Simulation summary

| Formula | Symmetry | Case | Theory | Remark | A_iso(¹⁷⁷Hf) [MHz] | Dipolar ¹⁷⁷Hf hyperfine coupling constant T (A∥ = a_iso + 2T) [MHz] |
|---|---|---|---|---|---|---|
| monoclinic HfO2 | P21/c | C on O's site next to La on Hf's site, charge -2, spin 1/2, on the O site with 4 Hf at a mean 2.20 Å, about C1 symmetry, nucleus: Hf with 6 O at 2.05 to 2.34 Å and 1 C at 2.15 Å, 2.15 Å from the atom with the most spin | PBEsol on HSE06 geometries | the isotropic part lacks core polarization | -13.6 | 1.98 |
| ordered Hf0.5Zr0.5O2 | Pc, No. 7 | Co replacing Hf, polar orthorhombic phase, Hf and Zr in alternate (001) planes, charge -3, spin 1, about C1 symmetry, nucleus: Hf with 8 O at 2.03 to 2.88 Å, 4.7 Å from the atom with the most spin | DD-PBE0 on HSE06 geometries | hardly checked against measurements for such a metal; the isotropic part lacks core polarization | -0.72 | 0.04 |
| zircon-type hafnium(IV) silicate | - | complex formed by P replacing Si and a vacant Hf site, charge 0, spin 1/2, about C1 symmetry, nucleus: Hf with 8 O at 2.10 to 2.27 Å, 4.55 Å from the atom with the most spin | PBEsol on HSE06 geometries | this charge is never the stable one; the isotropic part lacks core polarization | -1.66 | -0.06 |